First-principles data

C18H12F4 [P-1], uniaxial strain ∥ [010]: -2% by r2SCAN+D3(BJ) -> strain-induced change in total energy -0.093 meV atom⁻¹, axial stress under uniaxial loading (tensile positive) -0.021 GPa
ZrTa5B6 [C2/m], under biaxial strain of +2% in the (001) plane by PET-MAD-S 1.6 (machine-learned potential) -> strain-induced change in total energy 14.94 meV atom⁻¹, mean in-plane normal stress in the tension-positive convention 9.200 GPa
ramsdellite TiO2 [Pnma], -2.4% uniaxial strain along [001] by GGA-PBEsol (remark: doubtful: the cell may not be fully relaxed) -> strain-induced change in total energy 1.405 meV atom⁻¹, axial stress under uniaxial loading (tensile positive) -1.458 GPa
Cu2CdSnTe4 [I-42m], +3% uniaxial strain along [110], other dimensions held by vdW-DF2 -> strain-induced change in total energy 5.037 meV atom⁻¹, axial stress under uniaxial loading (tensile positive) 1.556 GPa
2H-CuAlO2 [P63/mmc], +1.5% biaxial strain in the (10-10) plane by SevenNet-0 (machine-learned potential) -> strain-induced change in total energy 6.145 meV atom⁻¹, mean in-plane normal stress in the tension-positive convention 6.263 GPa
Cd6S2SeTe3 [P3m1], uniaxial strain ∥ [0001]: +1% by SevenNet-l3i5 (machine-learned potential) -> strain-induced change in total energy 0.512 meV atom⁻¹, axial stress under uniaxial loading (tensile positive) 0.521 GPa
W2Co2NiRh [C2], under biaxial strain of -0.8% in the (001) plane by PET-OMAD-S (machine-learned potential) -> strain-induced change in total energy 2.661 meV atom⁻¹, mean in-plane normal stress in the tension-positive convention -4.302 GPa
MoWPt4Si6 [Pm], -2% biaxial strain in the (001) plane by PET-OMAD-S (machine-learned potential) -> strain-induced change in total energy 14.11 meV atom⁻¹, mean in-plane normal stress in the tension-positive convention -7.859 GPa